Computed values

Calculations on MgCdSeTe [R3m, rhombohedral] ((10-10)-plane biaxial strain: +2%) with PBEsol (remark: without LO-TO splitting) yield a highest phonon wavenumber at q = 0 (without LO–TO splitting) of 240 cm⁻¹.